First-principles data

* bare Mo(110), surface Mo atom (bonded to 10 Mo, and to C of the adsorbate; level with the adsorbate-free surface's top heavy atom) beside intact adsorbed HCOOH, coverage 0.89 per nm²: r2SCAN+rVV10 shortest bond length Mo-Mo 2.66 Å, longest bond length Mo-Mo 3.30 Å, bond length Mo-C (to the adsorbate) 2.20 Å